First-principles data

[HSE06 (VASP, on a learned potential's structure)] germanium diffusion via O-Si⁴⁺-O around site 79 in amorphous SiO2 model A (Si-O-Si bond angles of 137° and 138°): E_final − E_initial for the jump = -0.0236 eV, activation barrier Ea for the diffusion jump = 1.27 eV
[HSE06 (our DFT code)] +2%-strained vanadium (110) surface with adsorbed O atoms: adsorption energy ΔE_O at θ = 1/4 ML = -5.83 eV, oxygen adsorption energy for the coverage step from 1/4 to 1/2 ML = -4.72 eV, ΔE_ads(O, 1/2 → 1 ML) = -3.64 eV, ΔWF at 1/4 ML coverage = -0.37 eV
[PET-MAD (a learned potential, unrelaxed)] Ga-for-Si substitution at plane 5, site 1 (4-fold coordinated by Si) in a-Ti0.50Si0.50-on-Si contact sample 3: segregation energy with respect to a bulk site = -0.104 eV
[r2SCAN (our DFT code, relaxing)] a (11-22) grain boundary in Ru: grain boundary energy = 0.792 J m⁻², excess volume = 0.131 Å, specific grain boundary resistance = 0.3886 fΩ m²